{"compound": "amorphous InGaZnO4 of low density (5.53 g/cm³)", "system": "Zn atom (bonded to 4 O at 1.92 to 1.99 Å), defect-free, quenched sample 1", "method": "r²SCAN", "remark": "such values missed their lab check; a learned potential made the glass", "C_Q(⁶⁷Zn) [MHz]": 25.7, "η (EFG)": 0.04}